{"formula": "Ru2SiB2", "sg": "I4/mmm, No. 139", "xc": "r²SCAN", "total magnetic moment per atom [μB per atom]": 0.00}
{"formula": "Sr2ZnWO6", "sg": "I4/m", "xc": "HSE", "total magnetic moment per atom [μB per atom]": 0.00}